Within r2SCAN meta-GGA, Rh3W (space group P6_3/mmc) (300 K) is found to have a cutoff frequency for 50% of the phonon heat transport of 119 cm⁻¹ and a cutoff frequency for 90% of the phonon heat transport of 195 cm⁻¹.
MgCo2O4 (space group Fd-3m) (at 600 K) was studied in r2SCAN+U, where its cutoff frequency for 50% of the phonon heat transport equals 106 cm⁻¹ and its cutoff frequency for 90% of the phonon heat transport equals 259 cm⁻¹.
Within r2SCAN meta-GGA, YMoN3 (space group C2/c) (at 600 K) is found to have a cutoff frequency for 50% of the phonon heat transport of 61 cm⁻¹ and a cutoff frequency for 90% of the phonon heat transport of 194 cm⁻¹.
Ca2SrO3 (space group P-3m1) (300 K) was studied in r2SCAN meta-GGA, where its cutoff frequency for 50% of the phonon heat transport equals 86 cm⁻¹ and its cutoff frequency for 90% of the phonon heat transport equals 237 cm⁻¹.
Within r2SCAN+U, AlCrSbO6 (space group P42nm) (at 600 K) is found to have a cutoff frequency for 50% of the phonon heat transport of 100 cm⁻¹ and a cutoff frequency for 90% of the phonon heat transport of 315 cm⁻¹.
Within r2SCAN+rVV10, In2CuAgSe4 (space group I-42m) (300 K) is found to have a cutoff frequency for 50% of the phonon heat transport of 28 cm⁻¹ and a cutoff frequency for 90% of the phonon heat transport of 82 cm⁻¹.
Ba3Si6O9N4 (space group P3) (600 K) was studied in r2SCAN meta-GGA, where its cutoff frequency for 50% of the phonon heat transport equals 53 cm⁻¹ and its cutoff frequency for 90% of the phonon heat transport equals 515 cm⁻¹.
Within r2SCAN meta-GGA, Ga2Ca3P4 (space group C2/c) (300 K) is found to have a cutoff frequency for 50% of the phonon heat transport of 51 cm⁻¹ and a cutoff frequency for 90% of the phonon heat transport of 158 cm⁻¹.
InMn2CuSe4 (space group I-42m) (300 K) was studied in r2SCAN+rVV10, where its cutoff frequency for 50% of the phonon heat transport equals 30 cm⁻¹ and its cutoff frequency for 90% of the phonon heat transport equals 70 cm⁻¹.
Within r2SCAN+U, Ag2MnB2O6 (space group R-3) (300 K) is found to have a cutoff frequency for 50% of the phonon heat transport of 63 cm⁻¹ and a cutoff frequency for 90% of the phonon heat transport of 320 cm⁻¹.
zinc-blende GeSi (space group F-43m) (600 K) was studied in r2SCAN meta-GGA, where its cutoff frequency for 50% of the phonon heat transport equals 76 cm⁻¹ and its cutoff frequency for 90% of the phonon heat transport equals 133 cm⁻¹.
Cd2TeSe (space group P-4m2) (300 K) was studied in r2SCAN+rVV10, where its cutoff frequency for 50% of the phonon heat transport equals 23 cm⁻¹ and its cutoff frequency for 90% of the phonon heat transport equals 68 cm⁻¹.
Sc3C4 (space group P4/mnc) (300 K) was studied in r2SCAN meta-GGA, where its cutoff frequency for 50% of the phonon heat transport equals 93 cm⁻¹ and its cutoff frequency for 90% of the phonon heat transport equals 165 cm⁻¹.
Within r2SCAN meta-GGA, In3Pt2 (space group P-3m1) (300 K) is found to have a cutoff frequency for 50% of the phonon heat transport of 36 cm⁻¹ and a cutoff frequency for 90% of the phonon heat transport of 84 cm⁻¹.
BeLuRbF6 (space group P2_1/m) (300 K) was studied in r2SCAN meta-GGA, where its cutoff frequency for 50% of the phonon heat transport equals 46 cm⁻¹ and its cutoff frequency for 90% of the phonon heat transport equals 191 cm⁻¹.
La6Sb4O12Te3 (space group Fd-3m) (at 600 K) was studied in r2SCAN meta-GGA, where its cutoff frequency for 50% of the phonon heat transport equals 32 cm⁻¹ and its cutoff frequency for 90% of the phonon heat transport equals 82 cm⁻¹.
Within r2SCAN meta-GGA, ZrRu2Ge (space group Fm-3m) (300 K) is found to have a cutoff frequency for 50% of the phonon heat transport of 124 cm⁻¹ and a cutoff frequency for 90% of the phonon heat transport of 198 cm⁻¹.
SnMg2S4 (space group Pnma) (300 K) was studied in r2SCAN meta-GGA, where its cutoff frequency for 50% of the phonon heat transport equals 46 cm⁻¹ and its cutoff frequency for 90% of the phonon heat transport equals 125 cm⁻¹.
La2O2(O2) (space group C2/m) (at 300 K) was studied in r2SCAN meta-GGA, where its cutoff frequency for 50% of the phonon heat transport equals 72 cm⁻¹ and its cutoff frequency for 90% of the phonon heat transport equals 155 cm⁻¹.
Within r2SCAN+rVV10, CsDyZnSe3 (space group Cmcm) (at 600 K) is found to have a cutoff frequency for 50% of the phonon heat transport of 39 cm⁻¹ and a cutoff frequency for 90% of the phonon heat transport of 105 cm⁻¹.
Within r2SCAN meta-GGA, langasite-type NbGa3Sr3Si2O14 (300 K) is found to have a cutoff frequency for 50% of the phonon heat transport of 55 cm⁻¹ and a cutoff frequency for 90% of the phonon heat transport of 240 cm⁻¹.
Within r2SCAN meta-GGA, SnIn4MnS8 (space group R3m) (300 K) is found to have a cutoff frequency for 50% of the phonon heat transport of 33 cm⁻¹ and a cutoff frequency for 90% of the phonon heat transport of 93 cm⁻¹.
ReLi5O6 (space group C2/m) (300 K) was studied in r2SCAN meta-GGA, where its cutoff frequency for 50% of the phonon heat transport equals 76 cm⁻¹ and its cutoff frequency for 90% of the phonon heat transport equals 314 cm⁻¹.
Within r2SCAN+rVV10, HoTlTe2 (space group R-3m) (300 K) is found to have a cutoff frequency for 50% of the phonon heat transport of 29 cm⁻¹ and a cutoff frequency for 90% of the phonon heat transport of 103 cm⁻¹.
InSiO3 (space group P-31m) (300 K) was studied in r2SCAN meta-GGA, where its cutoff frequency for 50% of the phonon heat transport equals 56 cm⁻¹ and its cutoff frequency for 90% of the phonon heat transport equals 136 cm⁻¹.
Within r2SCAN+U, NiSr2SbO6 (space group I4/m) (300 K) is found to have a cutoff frequency for 50% of the phonon heat transport of 73 cm⁻¹ and a cutoff frequency for 90% of the phonon heat transport of 258 cm⁻¹.
Within r2SCAN meta-GGA, In2Pt2O7 (space group Fd-3m) (600 K) is found to have a cutoff frequency for 50% of the phonon heat transport of 55 cm⁻¹ and a cutoff frequency for 90% of the phonon heat transport of 151 cm⁻¹.
CaCrP2O7 (space group P-1) (at 600 K) was studied in r2SCAN+U, where its cutoff frequency for 50% of the phonon heat transport equals 85 cm⁻¹ and its cutoff frequency for 90% of the phonon heat transport equals 520 cm⁻¹.
ZnSmPO (space group R-3m) (600 K) was studied in r2SCAN meta-GGA, where its cutoff frequency for 50% of the phonon heat transport equals 51 cm⁻¹ and its cutoff frequency for 90% of the phonon heat transport equals 121 cm⁻¹.
Within r2SCAN+rVV10, BaCaAg2As2 (space group P-3m1) (at 300 K) is found to have a cutoff frequency for 50% of the phonon heat transport of 47 cm⁻¹ and a cutoff frequency for 90% of the phonon heat transport of 92 cm⁻¹.
Co2Si (space group Pnma) (at 300 K) was studied in r2SCAN meta-GGA, where its cutoff frequency for 50% of the phonon heat transport equals 97 cm⁻¹ and its cutoff frequency for 90% of the phonon heat transport equals 234 cm⁻¹.
Within r2SCAN+rVV10, beta-GaS (600 K) is found to have a cutoff frequency for 50% of the phonon heat transport of 70 cm⁻¹ and a cutoff frequency for 90% of the phonon heat transport of 130 cm⁻¹.